DFT results

Task: estimate the DFT-HSE06 result for cubic RhPdNiAl (F-43m, #216) (remark: doubtful: the run may have ended in a false, metastable or unconverged electronic or spin state).
Answer: density of states within about 0.2 eV of the Fermi energy 0.624 states/eV per atom, electron spin polarization in an energy window around EF -80.84 % and maximum spin magnetic moment on a single atom 1.104 Bohr magnetons

Task: estimate the DFT-HSE06 result for rhombohedral V₂IrC (R3m, #160).
Answer: calculated Eg 0.0 eV

Task: estimate the DFT-HSE06 result for a tetragonal Mn₂FeB₂(101) slab (P4/mbm, #127) (6.4-Å-thick slab).
Answer: net magnetization 1.6 Bohr magnetons per atom

Task: estimate the r2SCAN+D3(BJ)-ATM result for a sheet of In2Ga4Te3S3 (Cm) (2 layers).
Answer: directional harmonic mean hole mass ⟨1/mh*⟩⁻¹ 0.285 m0

Task: estimate the DFT-r2SCAN result for orthorhombic ordered Ba₀.₇₅Sr₀.₂₅O₂ (Immm, #71).
Answer: E_form -2.1 eV/atom

Task: estimate the SevenNet-l3i5 (machine-learned potential) result for a Cr dopant on a Hg site in tetragonal Cu₂HgSnTe₄ (I-42m, #121) (sublattice concentration 1/4).
Answer: energy of substitution 0.4 eV

Q: What does DFT-r2SCAN give for a tetragonal LaNi₄Si₂(101) slab (I4/mcm, #140) (10.3-Å-thick slab)?
A: The electron work function is 3.3 eV.

Q: What does DFT-PBEsol give for a tetragonal PdAuIn₂(110) slab (P4/mmm, #123) (9.4-Å-thick slab)?
A: The surface formation energy is 0.7 J m⁻².

Task: estimate the PET-OMAD-S (machine-learned potential) result for monoclinic Nb₂WMo₆ (C2/m, #12) (remark: without LO-TO splitting).
Answer: highest optical phonon frequency at Γ 252 1/cm

Q: What does WC give for tetragonal MgTl₂SiTe₄ (I-42m, #121) (remark: doubtful: it includes the strain energy of another functional's geometry)?
A: The E_form is -0.3 eV/atom.

Q: What does BLYP give for tetragonal CaRhN (P4/mmm, #123)?
A: The density of states within about 0.2 eV of the Fermi energy is 0.443 states/eV per atom and the average band velocity magnitude at EF is 6.303 10⁵ m/s.

Task: estimate the DFT-r2SCAN result for TiTe2 (P63mc) (remark: doubtful: it includes the strain energy of another functional's geometry).
Answer: E_form -0.8 eV/atom
In the lab, TiTe2 (P-3m1) shows a formation enthalpy of -50.9 kcal/mol.

Task: estimate the r2SCAN+rVV10 result for a neutral Sn vacancy defect (4-fold site) in rhombohedral ordered SnGe₀.₅Si₁.₅N₄ (R3m, #160) (supercell size: 28 atoms) (remark: doubtful: the moment doesn't fit the electron count, so bands are partly filled on this k-mesh).
Answer: total magnetic moment per cell 2.785 Bohr magnetons and maximum spin magnetic moment on a single atom 0.632 Bohr magnetons

Q: What does DFT-r2SCAN give for Sr substituting for Cs in CsAuH3 (I4/mmm) (1 in 6)?
A: The lattice constant a is 6.240 angstrom, the lattice parameter c is 8.904 angstrom, the mean dopant–neighbour distance over the 12 closest atoms is 2.977 angstrom and the relative variation of the volume per atom is -7.280 %.

Q: What does DFT-r2SCAN give for a neutral Cd vacancy defect in tetragonal TiHg₂Cd (P4/mmm, #123) (supercell size: 32 atoms)?
A: The density of states within about 0.4 eV of the Fermi energy is 0.598 states/eV per atom, the electron spin polarization in an energy window around EF is 0.20 %, the total magnetic moment per cell is 14.03 Bohr magnetons and the maximum spin magnetic moment on a single atom is 1.516 Bohr magnetons.

Q: What does DFT (LDA) give for Cu substituting for Ni in NiSe (R-3m) (1 in 14)?
A: The density of states within about 0.4 eV of the Fermi energy is 0.775 states/eV per atom.

Task: estimate the DFT-r2SCAN result for a trigonal RbGaSbH(11-20) slab (P3m1, #156) (10.9-Å-thick slab).
Answer: ionization energy 4.2 eV

Q: What does DFT-r2SCAN give for N substituting for O (1-fold site) in PbVO3 (P4mm) (16.7% N)?
A: The lattice constant a is 3.766 angstrom and the relative variation of the volume per atom is -3.032 %.

Task: estimate the DFT-r2SCAN result for thortveitite (scandium pyrosilicate).
Answer: mean Sc–neighbor distance (6 nearest neighbors) 2.131 angstrom

Task: estimate the DFT-HSE06 result for orthorhombic ordered Hg₀.₂₅Zn₀.₇₅Te (Pmm2, #25).
Answer: volume 30 Å³/atom

Q: What does DFT-HSE06 give for Ta substituting for Ti in TiRh4Zn2Al (P4/mmm) (1 in 4)?
A: The energy of substitution is 0.5 eV.

Task: estimate the DFT-HSE06 result for a tetragonal CeNiSb₂(101) slab (P4/nmm, #129) (11.8-Å-thick slab) (remark: doubtful: it includes the strain energy of another functional's geometry).
Answer: surface formation energy 0.9 J m⁻²

Task: estimate the DFT-PBEsol result for the (110) surface of Y4AgZn (P4/mmm) (7.5 Å film).
Answer: calculated Eg 0.0 eV

Task: estimate the DFT-r2SCAN result for the (11-20) surface of MgAlB4 (P6/mmm) (6.1 Å film).
Answer: density of states within about 0.2 eV of the Fermi energy 0.278 states/eV per atom

Task: estimate the PET-OMAD-S (machine-learned potential) result for an In dopant on a Zr site in hexagonal zirconium monotelluride (P-6m2, #187) (sublattice concentration 1/18).
Answer: energy of substitution 2.5 eV

Q: What does optB88-vdW give for a neutral Rh vacancy defect (site 2 of 3) in monoclinic Rh₅NiIn₆ (P2/m, #10) (24-atom supercell, referenced to the pure elements) (remark: doubtful: it includes the strain energy of another functional's geometry)?
A: The formation energy E_f is 0.6 eV.

Q: What does DFT-HSE06 give for AgTeCl6 (Fm-3m) (remark: doubtful: it includes the strain energy of another functional's geometry)?
A: The E_form is -0.4 eV/atom.

Q: What does DFT-r2SCAN give for a neutral Zn vacancy defect in orthorhombic RbAgZnS₂ (Cmme, #67) (supercell size: 40 atoms) (remark: doubtful: the moment doesn't fit the electron count, so bands are partly filled on this k-mesh)?
A: The total magnetic moment per cell is 1 Bohr magnetons and the maximum spin magnetic moment on a single atom is 0.077 Bohr magnetons.

Q: What does DFT-PBEsol give for the (101) surface of NaPoSe2 (I41/amd) (10.7 Å film)?
A: The surface formation energy is 0.2 J m⁻².

Q: What does DFT-r2SCAN give for a neutral Pd interstitial in BaPdSbO6 (P312) (27-atom cell, from the pure elements)?
A: The formation energy E_f is -2.6 eV.

Task: estimate the rVV10 result for a sheet of ZnSbI (Cmcm) (1 layer).
Answer: energy of cleavage 0.3 J m⁻²

Task: estimate the DFT-r2SCAN result for Y5PtSe4 (I4/mmm).
Answer: volume 24 Å³/atom